First-principles data

| crystal | space group | case | method | mean nearest-neighbour distance [angstrom] | slab thickness between the outermost nuclei [angstrom] | separation of the closest pair of atoms [angstrom] |
|---|---|---|---|---|---|---|
| (110)-oriented Au$_{5}$Cu$_{4}$Ge surface | P4/mmm, no. 123 | 8.8 Å thick film | DFT (r2SCAN) | 2.640 | 6.785 | 2.596 |
| (010)-oriented Cd$_{4}$ZnSe$_{2}$Te$_{3}$ surface | Imm2, no. 44 | 6.6 Å thick film | hybrid DFT (HSE06) | 2.662 | 5.015 | 2.605 |
| (100)-oriented CaPdZn$_{2}$Ge surface | Imm2, no. 44 | 4.1 Å thick film | DFT (r2SCAN) | 2.605 | 3.502 | 2.502 |
| (010)-oriented lanthanum diarsenide surface | P2$_{1}$/c, no. 14 | 10.2 Å thick film | DFT (r2SCAN) | 2.653 | 8.520 | 2.432 |